Computed values

Calculations on the reaction Hthd → thd* + H* (by O-H scission, opening one of the surface's Si-O bonds; Hthd = 2,2,6,6-tetramethyl-3,5-heptanedione (enol)) on methylated amorphous SiO2 (a model of SiOCH), with 2.8 Si-CH3 and 1.4 OH per nm² (1.45 nm² cell, gas at 10 Pa) with transition-state theory on optB88-vdW//r2SCAN+rVV10 (remark: r2SCAN+rVV10 missed its lab check on sticking probabilities; one patch of a glass that a learned potential made; the product can fall back, so it assumes a further step that takes 1 s; the slab may have a lower form; with estimated vibrations) yield a log10(net TOF / s⁻¹) at 150 °C, without competing reactions of -15.2, a log10(net TOF / s⁻¹) at 250 °C, without competing reactions of -15.0, a log10(net TOF / s⁻¹) at 350 °C, without competing reactions of -15.1 and a log10(net TOF / s⁻¹) at 450 °C, without competing reactions of -15.2. Calculations on the reaction [C4H11N]* + HfCl4 → [C4H11N]·HfCl4 at a full inhibitor layer of butylamine (bound by BuNH2 → C4H11N*; 1.7 per nm²), less one molecule per cell, on a-Si₃N₄ with 4.3 NH₂/nm² and 4.3 NH/nm² (1.16 nm² surface unit cell, gas-phase pressure of 10 Pa) with transition-state theory on optB88-vdW//r2SCAN+rVV10 (remark: not checked against measurements; its edge-sharing tetrahedra may be unusually reactive; one patch of a glass that a learned potential made; the reference layer relaxed to a lower form; the slab has a lower form; with estimated vibrations) yield a log10(net TOF / s⁻¹) at 150 °C, without competing reactions of -19.7, a log10(net TOF / s⁻¹) at 250 °C, without competing reactions of -11.9 and a log10(net TOF / s⁻¹) at 350 °C, without competing reactions of -6.7. Calculations on the reaction HBpin → B(pin)* + H* (HBpin = pinacolborane) on bare W(110) surface (1.13 nm² surface unit cell, gas-phase pressure of 10 Pa) with transition-state theory on rev-vdW-DF2//r2SCAN+rVV10 (remark: this method missed its lab check on sticking probabilities; assumes that the H is carried off) yield a log10(net TOF / s⁻¹) at 150 °C, without competing reactions of 4.4, a log10(net TOF / s⁻¹) at 250 °C, without competing reactions of 4.3, a log10(net TOF / s⁻¹) at 350 °C, without competing reactions of 4.3 and a log10(net TOF / s⁻¹) at 450 °C, without competing reactions of 4.2. With transition-state theory on r2SCAN+rVV10, we obtain for the reaction butanal → C4H7O* + H* (by C-H scission) on bare Ru(0001) (1.01 nm² cell, gas at 10 Pa) (remark: this method missed its lab check on sticking probabilities; assumes that the H is carried off) a log10(net TOF / s⁻¹) at 150 °C, without competing reactions of 4.5, a log10(net TOF / s⁻¹) at 250 °C, without competing reactions of 4.4, a log10(net TOF / s⁻¹) at 350 °C, without competing reactions of 4.4 and a log10(net TOF / s⁻¹) at 450 °C, without competing reactions of 4.4.